compound & symmetry & functional & result \\
\hline
Na$_4$Yb$_2$GeP$_4$ & Cc, #9 & r2SCAN meta-GGA & free-carrier plasma frequency 0.79 eV; v$_F$,rms 1.19 ×10⁵ m/s; ρ$_0$ × λ 193 ×10⁻¹⁶ Ω m²; lowest plasma frequency ω$_p$ 0.57 eV; largest intraband plasma frequency 0.89 eV; best-axis ρλ 165 ×10⁻¹⁶ Ω m² \\
MnRhTiO$_6$ & P$\bar{3}$1c, #163 & HSE06 hybrid DFT & calculated energy gap 0.8 eV \\
RbTaCl$_6$ & C2/c, #15 & r²SCAN+rVV10 shifted to the HSE06 gap & direct absorption onset at α = 1 μm⁻¹ 4.05 eV; calculated onset–gap separation (E$_{onset}$ − E$_{gap}$) 0.10 eV; direct absorption onset at α = 10 μm⁻¹ 4.15 eV; direct optical absorption coefficient α at λ = 589 nm 0.00 per μm; ideal solar cell efficiency η (thickness L = 0.5 μm, direct absorption) 0.0 % \\
BaCu$_2$F$_8$ & P$\bar{1}$, #2 & r2SCAN meta-GGA & ΔH$_f$ -2.3 eV/atom \\
NiV$_3$(PO$_4$)$_6$ & P1, #1 & r²SCAN+U & EFG tensor eigenvalue V$_{zz}$ for Ni -9.87 ×10²¹ V/m²; asymmetry parameter of the electric field gradient at Ni 0.01; unsigned quadrupole coupling constant (QCC) of Ni 38.7 MHz; Ni NQR frequency ν$_{NQR}$ (highest line) 19.3 MHz \\
Sr$_3$Ga$_2$SnSi & Imm2, #44 & r2SCAN meta-GGA & electronic density of states at the Fermi level N(E$_F$) 0.28 per eV per atom \\
Au3Bi5Sb & P31m & r²SCAN+rVV10 & elastic stiffness C11 80.3 GPa; elastic stiffness C12 40.3 GPa; elastic stiffness C13 48.4 GPa; elastic stiffness C33 68.5 GPa; elastic stiffness C44 19.0 GPa; elastic stiffness C15 -11.5 GPa \\
Ba$_3$OS$_2$ & P$\bar{3}$m1, #164 & r²SCAN+rVV10 & rigidity modulus 24.8 GPa; E 64.3 GPa; lateral contraction ratio ν 0.30; mass density 4.83 g/cm^3; bulk modulus −V(∂P/∂V) 53.0 GPa; universal anisotropic index 0.64 \\
Cs$_2$Zn$_3$NpF$_{12}$ & R$\bar{3}$m, #166 & r²SCAN+U & NN Zn–F separation 1.97 angstrom; NN Np–F separation 2.18 angstrom; NN Cs–F separation 3.20 angstrom \\
MnGa2AlS6 & C2/c & r2SCAN meta-GGA & EFG tensor eigenvalue V$_{zz}$ for Mn -1.31 ×10²¹ V/m²; asymmetry parameter of the electric field gradient at Mn 0.51; unsigned quadrupole coupling constant (QCC) of Mn 10.5 MHz; Mn NQR frequency ν$_{NQR}$ (highest line) 3.00 MHz; EFG tensor eigenvalue V$_{zz}$ for Ga 2.43 ×10²¹ V/m²; asymmetry parameter of the electric field gradient at Ga 0.99 \\
Cu$_2$Ti$_3$Sb(PO$_4$)$_6$ & R3, #146 & r²SCAN+U & net magnetization 0.0 μ_B/atom \\
BaTeO$_4$ & P2$_1$/c, #14 & r2SCAN meta-GGA & effective mass of holes normal to the (100) plane 2.0 mₑ; effective mass of holes in the b direction 3.2 mₑ; m$_h$* along c 4.6 mₑ \\
Mg$_2$Rh$_4$In$_2$B & I4/mmm, #139 & r2SCAN meta-GGA & incompressibility 142 GPa \\
YCoZn & Amm2, #38 & r2SCAN meta-GGA & mean Bader charge on yttrium atoms 1.53 e; mean Bader charge on cobalt atoms -1.03 e; mean Bader charge on zinc atoms -0.50 e \\
LaCuZnFeO$_6$ & Pc, #7 & r²SCAN+U & elastic stiffness C11 288 GPa; elastic stiffness C12 116 GPa; elastic stiffness C13 111 GPa; elastic stiffness C22 272 GPa; elastic stiffness C23 93.6 GPa; elastic stiffness C33 116 GPa \\
AgNpH$_2$Cl$_8$ & P$\bar{1}$, #2 & r²SCAN+rVV10 shifted to the HSE06 gap & real part of the refractive index for E ∥ c at 589 nm 1.49; refractive index for 589 nm light polarised at an angle of 12° to the a-axis 1.93; 589 nm refractive index along an indicatrix axis inclined at 10° to b 2.00 \\